X1-Lu2SiO5; PBE; direction-averaged hole mass mh (harmonic mean) 2.148 m_e